Computed values

WMoTe4 (C2/m, no. 12)
functional: PET-MAD-S 1.6 (machine-learned potential)
remark: doubtful: it includes the strain energy of another functional's geometry
formation energy per atom: -0.19 eV/atom